{"compound": "tetragonal FeZn₃Te₄ (iron zinc telluride)", "space_group": "P4̄2m, #111", "method": "PET-OMat-S (machine-learned potential)", "shear modulus (Hill average) [GPa]": 21.86, "Young's modulus (Hill average) [GPa]": 56.44, "highest zone-centre vibration of the computed cell [cm⁻¹]": 207.7, "Poisson's ratio (Hill average)": 0.291, "longitudinal speed of sound in a polycrystal [km/s]": 3.708, "transverse speed of sound in a polycrystal [km/s]": 2.014}
{"compound": "cubic Ba₄PoTe₃", "space_group": "Pm3̄m, #221", "system": "+2.4% biaxial strain in the (001) plane, other dimensions held", "method": "DFT-r2SCAN", "energy relative to the unstrained cell [meV/atom]": 11.78, "mean in-plane stress, positive in tension [GPa]": 1.635}
{"compound": "Mg2LaTaO6", "space_group": "P21/c", "method": "r²SCAN+D3(BJ)-ATM", "mean electronic relative permittivity": 4.124, "long-wavelength refractive index (mean over directions)": 2.031}
{"compound": "rhombohedral KTlPb₂Cl₆ (potassium thallium lead chloride)", "space_group": "R3, #146", "method": "PET-MAD-S 1.6 (machine-learned potential)", "volume [Å³/atom]": 34}
{"compound": "Mn2CoGe", "space_group": "F-43m", "system": "+1.5% uniaxial strain along [001]", "method": "DFT-r2SCAN", "lowest optical phonon at the zone centre (negative if imaginary) [cm⁻¹]": 154.0}
{"compound": "trigonal intermetallic Mn₂NiPt₉", "space_group": "P3̄m1, #164", "method": "PBEsol+SOC", "net magnetic moment [μB/atom]": 0.8}
{"compound": "rhombohedral Cd₃BeSTe₃", "space_group": "R3m, #160", "method": "TM", "hole mass (harmonic mean over directions) [m_e]": 0.255}
{"compound": "Mg2GeO4", "space_group": "Fd-3m", "system": "-1% biaxial strain in the (001) plane", "method": "DFT-PBEsol", "energy relative to the unstrained cell [meV/atom]": 1.908, "mean in-plane stress, positive in tension [GPa]": -3.078}
{"compound": "trigonal Co₂ZnGe₂ (cobalt zinc germanide)", "space_group": "P3̄m1, #164", "system": "on the lattice of Co2SiGe2", "method": "DFT-PBEsol", "remark": "without LO-TO splitting", "highest zone-center phonon frequency [cm-1]": 289}
{"compound": "Ta2O5", "space_group": "C2/m", "system": "at 6 GPa", "method": "DFT-r2SCAN", "density [g/cm³]": 8.039, "mean distance to the nearest neighbour [Å]": 1.905, "shortest distance from O to its first shell of neighbours [Å]": 1.887, "longest distance from O to its first shell of neighbours [Å]": 2.044, "change in volume [%]": -25.55, "expt.": "Ta2O5 (α, orthorhombic (low)) at ambient pressure: density 8.3 g/cm³"}
{"compound": "tetragonal ZrSi₃C₄", "space_group": "P4̄m2, #115", "method": "mBEEF", "remark": "doubtful", "mean electron effective mass [m_e]": 0.52}
{"compound": "monoclinic Na₂TiCrS₄ (sodium titanium chromium sulfide)", "space_group": "P2/m, #10", "method": "r²SCAN+SOC", "remark": "doubtful", "density of states within about 0.2 eV of the Fermi level [states/eV per atom]": 0.358}